Calculated properties

A surface Hf atom (bonded to 6 O, and to N of the adsorbate; 1.7 Å below the adsorbate-free surface's top heavy atom) beside intact adsorbed NH on hydroxylated monoclinic HfO2(-111), with 2.3 terminal OH and 2.3 bridging OH per nm² (coverage 0.76 per nm²) was studied in HSE06 ΔSCF on r2SCAN+rVV10 geometries (remark: its lab check passed, but had no case like this; less sure for a transition metal in a compound), where its Hf 4f7/2 binding energy shift relative to the substrate peak equals -0.09 eV.